At the r2SCAN molecular dynamics level, one impact of a neutral 25 eV Ar atom on bare monoclinic HfO2(-111) (incident along the normal, aimed at a point 0.1 Å from the highest atom, which is O, on a line that passes 0.10 Å from O at the top and 1.82 Å from Hf 0.9 Å below the top, slab at 0 K) (remark: one trajectory, not a mean) shows a max. Ar depth relative to the highest host atom (positive below, negative above) of -0.59 Å, a r_min(projectile–Hf) over the trajectory of 2.55 Å, a r_min(projectile–O) over the trajectory of 1.58 Å, a highest single-atom oxygen recoil energy in the target of 7.93 eV and a highest single-atom hafnium recoil energy in the target of 3.03 eV.
According to r2SCAN molecular dynamics, one impact of a neutral 50 eV Ar atom on bare Si(100) p(2x2) slab with tilted dimers (incident along the normal, on a line that passes 1.79 Å from Si at the top and 0.84 Å from Si 1.4 Å below the top, slab at 0 K) (remark: one trajectory, not a mean) has a max. Ar depth relative to the highest host atom (positive below, negative above) of 2.78 Å, a r_min(projectile–Si) over the trajectory of 1.51 Å and a highest single-atom silicon recoil energy in the target of 12.03 eV.